iron cluster (n = 3) on a monolayer MoTe₂ support, most stable horizontal arrangement | r²SCAN+rVV10 (remark: the flat form isn't level) | shortest Fe-Fe internuclear distance in the cluster 2.25 angstrom | shortest bond length to surface Te 2.50 angstrom | cluster net charge from Bader analysis 0.59 e | total Hirshfeld spin moment of the cluster 8.7 μ_B | adhesion energy of the cluster to the support, without cluster relaxation energy (positive = attractive) 2.38 eV
a 2-atom Fe cluster on bare RuO2(110), lowest flat-lying form | GGA-PBEsol (remark: the slab's magnetism may be an artefact) | shortest Fe-Fe internuclear distance in the cluster 2.85 angstrom | shortest bond length to surface O 1.92 angstrom | cluster net charge from Bader analysis 1.81 e | total Hirshfeld spin moment of the cluster 7.0 μ_B | adhesion energy of the cluster to the support, without cluster relaxation energy (positive = attractive) 7.53 eV
Fe_2 on clean tetragonal W₂N(001) (β-Mo₂N structure), lowest-energy configuration found, surface reaction allowed | GGA-PBEsol (remark: it reacts with the surface, and a lower structure may well be missing; its magnetic state differs between methods; the surface is metastable, as it has a lower form) | shortest Fe-Fe internuclear distance in the cluster 2.50 angstrom | shortest bond length to surface N 1.80 angstrom | cluster net charge from Bader analysis -0.23 e | total Hirshfeld spin moment of the cluster 2.4 μ_B | adhesion energy of the cluster to the support, without cluster relaxation energy (positive = attractive) 9.16 eV
iron cluster containing 5 atoms, supported on titanium(0001), most stable horizontal arrangement | GGA-PBEsol (remark: includes a change of the slab's own moment; the program warned about an electronic state; the slab's magnetism may be an artefact; its magnetic state differs between methods) | shortest Fe-Fe internuclear distance in the cluster 2.35 angstrom | shortest bond length to surface Ti 2.24 angstrom | total Hirshfeld spin moment of the cluster 8.5 μ_B | adhesion energy of the cluster to the support, without cluster relaxation energy (positive = attractive) 16.15 eV
adsorbed Fe4 cluster on the basal plane of monolayer 1T-HfS₂, most stable horizontal arrangement | r²SCAN+rVV10 | shortest Fe-Fe internuclear distance in the cluster 2.33 angstrom | shortest bond length to surface S 2.18 angstrom | cluster net charge from Bader analysis 1.60 e | total Hirshfeld spin moment of the cluster 9.4 μ_B | adhesion energy of the cluster to the support, without cluster relaxation energy (positive = attractive) 7.98 eV
a 3-atom Fe cluster on Ru(0001), with a full layer of H in fcc hollows, lowest form found, including any reaction with the surface | r²SCAN+rVV10 (remark: it reacts with the surface, and a lower structure may well be missing) | shortest Fe-Fe internuclear distance in the cluster 2.31 angstrom | shortest bond length to surface H 1.69 angstrom | cluster net charge from Bader analysis 1.86 e | total Hirshfeld spin moment of the cluster 9.1 μ_B | adhesion energy of the cluster to the support, without cluster relaxation energy (positive = attractive) 7.96 eV
a 4-atom Fe cluster on a free monolayer of MoS2, with one top S in 16 missing, lowest flat-lying form | r²SCAN+rVV10 (remark: the flat form isn't level) | shortest Fe-Fe internuclear distance in the cluster 2.28 angstrom | shortest bond length to surface S 2.22 angstrom | cluster net charge from Bader analysis 1.51 e | total Hirshfeld spin moment of the cluster 11.8 μ_B | adhesion energy of the cluster to the support, without cluster relaxation energy (positive = attractive) 6.48 eV
iron cluster containing 3 atoms, supported on copper(100), lowest-energy non-flat-lying structure | r²SCAN+rVV10 | shortest Fe-Fe internuclear distance in the cluster 2.26 angstrom | shortest bond length to surface Cu 2.44 angstrom | cluster net charge from Bader analysis 0.52 e | total Hirshfeld spin moment of the cluster 9.7 μ_B | adhesion energy of the cluster to the support, without cluster relaxation energy (positive = attractive) 5.37 eV